First-principles data

Task: estimate the r2SCAN+rVV10 result for Bi2O2IBr [P4mm, #99].
Answer: energy of formation -1.19 eV per atom